Task: estimate the PBE result for Ag₃Pd [I4/mmm] (+3% uniaxial strain along [001]).
Answer: softest optical mode frequency at q = 0 (negative if unstable) 107.5 1/cm

Task: estimate the PBEsol result for GaAlSb2 [R3m] (-1.5% uniaxial strain along [0001]).
Answer: softest optical mode frequency at q = 0 (negative if unstable) 41.72 1/cm

Task: estimate the r2SCAN result for ordered Hf₀.₇₅Zr₀.₂₅O₂ [P-42m] (-1% uniaxial strain along [001]).
Answer: softest optical mode frequency at q = 0 (negative if unstable) 78.11 1/cm, relative permittivity εr (electronic contribution, averaged over directions) 4.837, long-wavelength index of refraction (isotropic average) 2.199 and refractive index difference ne − no -0.116

Task: estimate the r2SCAN result for indium nitride [F-43m] (-3% biaxial strain in the (001) plane).
Answer: softest optical mode frequency at q = 0 (negative if unstable) 460.3 1/cm